Simulation summary

Crystal & Symmetry & Case & Method & Remark & Result \\
\hline
Ca2Mg3Ag & R-3m & - & r²SCAN & - & mean atomic volume 26.0 Å³ per atom \\
P2O2Te & I4/mmm, tetragonal & - & GGA-PBEsol & - & formation energy -0.28 eV per atom \\
Al3PAsSb & C2221, orthorhombic & P = 4.5 GPa & HSE06 & - & calculated energy band gap 1.76 eV \\
Ga5P4Sb & R3m, rhombohedral & P = 6 GPa & HSE06 & - & mean atomic volume 20.6 Å³ per atom \\
Ti2VSi6 & C222 & - & GGA-PBEsol & - & DOS within ~0.2 eV of E_F 0.343 states/eV per atom; G_VRH 139.7 GPa; VRH Young's modulus 326.7 GPa; ν (Hill average) 0.170; longitudinal acoustic velocity (polycrystalline average) 8.970 km s⁻¹; transverse elastic wave velocity in the polycrystal 5.658 km s⁻¹ \\
Al3P2N & P-4m2, tetragonal & - & GGA-PBEsol & - & C33 155.9 GPa; C44 64.05 GPa; ν (Hill average) 0.278; empirically estimated Vickers hardness 8.878 GPa; longitudinal acoustic velocity (polycrystalline average) 8.494 km s⁻¹; transverse elastic wave velocity in the polycrystal 4.710 km s⁻¹ \\
Pt5Cd & Cmmm & - & GAM & - & mean atomic volume 16.5 Å³ per atom \\
NiPt2Fe & P4/mmm, tetragonal & - & AM05 & - & DOS within ~0.4 eV of E_F 1.004 states/eV per atom; spin polarization near the Fermi level -52.86 %; maximum spin magnetic moment on a single atom 3.147 μ_B \\
Mo2Ru3Ir2Rh & Amm2, orthorhombic & - & GGA-PBEsol & without LO-TO splitting & top zone-centre optical mode 249 cm⁻¹ \\
ScMnNi4 & F-43m, cubic & - & AM05 & doubtful: it includes the strain energy of another functional's geometry & formation energy -0.28 eV per atom \\
CoAu5 & Cmmm, orthorhombic & - & EAM (force field) & not the ground state; doubtful: it relaxed to a cell whose proportions differ from the given one's by over 8%; without LO-TO splitting & top zone-centre optical mode 153 cm⁻¹ \\
Ni2SnPbO6 & R3 & - & HSE06 & - & formation energy -1.28 eV per atom \\